Within r²SCAN + dilute-defect thermodynamics, Pd2Si [P-62m, #189] (Pd excess of 0.2 at.%) (remark: this method missed its lab check on diffusion in compounds; a lower path may exist; may not be converged with the cell's size; the crystal distorts easily, so it may depend on the cell) is found to have an effective activation energy at 300 °C of diffusion by the Pd antisite-vacancy pair, formation plus migration (in the basal plane) of 2.19 eV.